Simulation summary

Compound; Space group; Case; Method; Remark; Defect formation energy [eV]
TaWSSe3; P-3m1, trigonal; neutral interstitial Cu, 36 atoms per supercell, pure elements as reference; rVV10; -; 0.86
Y2AuZn5; P21/m; neutral Y-on-Au antisite, 32-atom cell, from the pure elements; DFT-HSE06; doubtful: it includes the strain energy of another functional's geometry; 2.84